At the hybrid DFT (HSE06) level, Be4 H21 Si11 in #2 shows a theoretical VBM–CBM gap of 3.1 eV.